First-principles data

Formula  Space group  Functional  E_form [eV/atom]
Au2HfRb2Te4  No. 12  PET-OMat-S (machine-learned potential)  -0.66